Computed values

## bare W(110), (cyclopentadienyl)tris(dimethylamido)hafnium adsorbed on a full inhibitor layer of 1-octanethiol (bound by OctSH → C8H17S* + ½ H2; 6.1 per nm²), 1.48 nm² cell
optB88-vdW//r2SCAN+rVV10 results
remark: not checked against measurements
energy of molecular adsorption, with negative values meaning bound: -0.70 eV